vdW-DF-cx gives Cs2SnO2 [P21/m] a magnetic moment of 0.0 μ_B/atom.

DFT (r2SCAN) predicts that PdGa2 [Fm-3m] has a magnetic moment of 0.0 μ_B/atom.

DFT (r2SCAN) gives NaVF6 [R-3] a magnetic moment of 0.0 μ_B/atom.

r²SCAN+rVV10 predicts that NbSiAs₂Te [P3m1] (remark: the magnetic order is undecided) has a magnetic moment of 0.2 μ_B/atom.

DFT (PBE) predicts that Li₃Pt₂ [R3̄m] has a magnetic moment of 0.0 μ_B/atom.

HSE06+D3 predicts that Al₂SbAs [Pmc2₁] has a magnetic moment of 0.0 μ_B/atom.

DFT (r2SCAN) predicts that A15 Mo₃Ge has a magnetic moment of 0.0 μ_B/atom.

DFT (r2SCAN) predicts that Gd₂Cu₃ [I4/mmm] has a magnetic moment of 0.0 μ_B/atom.